First-principles data

1. NiAl (space group Pm-3m), H trapped at a vacancy of Al, H next to 2 Ni and 2 Al, one Ni atom moved from its own site to a site of Al: r²SCAN nearest H–Ni separation 1.59 Å, nearest H–Al separation 2.01 Å, off-centre distance of hydrogen from the closest ideal nickel site (vacated) 1.39 Å
2. Ni (space group Fm-3m), H trapped at a vacancy, ferromagnetic, H next to 5 Ni: RPBE nearest H–Ni separation 1.78 Å, off-centre distance of hydrogen from the closest ideal nickel site (vacated) 1.61 Å